Computed values

crystal & case & theory & remark & result \\
\hline
(101)-oriented alpha-cristobalite SiO2 with 4.9 Q3 Si-OH surface sites per nm² & band of the Si-O stretch of OH bonded to Si (mixed with the bend of OH bonded to Si; motion of the slab's own bonds; 6 modes per cell) at the reacting site before the step O-H* + Mo(NMe2)4 → O-Mo(NMe2)3* + HNMe2, cell covering 1.6 square nanometres & rev-vdW-DF2 & not checked against measurements & infrared intensity per cell for polarization perpendicular to the surface 410 km/mol \\
hydroxylated (0001) surface of α-Al2O3 at a bridging OH coverage of 15.3 nm⁻² & band of the twist of CH2 bonded to two C (one mode per cell) at the reacting site after the step O-H* + Si(nPr)Cl3 → O-Si(nPr)Cl2* + HCl, cell covering 1.4 square nanometres & PBEsol & not checked against measurements; the product may have lower forms & infrared intensity per cell for polarization perpendicular to the surface 0.0 km/mol \\
Si(110) covered with hydrogen except at the reacting site & band of the Si-H stretch of SiH bonded to three Si (mixed with the As-H stretch of AsH2 bonded to Ge; 2 modes per cell) at the reacting site after the step AsH3(g) → AsH2* + H* (at two bonded surface atoms (bare Ge and bare Ge)), cell covering 1.3 square nanometres & r2SCAN+rVV10 & not checked against measurements; the product may have lower forms & infrared intensity per cell for polarization perpendicular to the surface 12 km/mol \\
β-Si3N4(0001) with 6.0 F and 6.0 NH per nm² & band of the Si-F stretch of F bonded to Si (mixed with the antisymmetric Si-N stretch of NH bonded to two Si; motion of the slab's own bonds; 9 modes per cell), cell covering 1.5 square nanometres & PBEsol & not checked against measurements; rough, from few k-points & infrared band strength per cell, summed over the two in-plane axes 540 km/mol \\